Calculated properties

1. adlayer of atomic I on Ru/Si-terminated CsCl-type RuSi(110), 0.97 nm² surface supercell: rev-vdW-DF2 (remark: not checked against measurements) average formation energy per adsorbate at a coverage of 7.2 nm⁻², relative to gas-phase I2 -1.18 eV, average formation energy per adsorbate at a coverage of 8.2 nm⁻², relative to gas-phase I2 -1.01 eV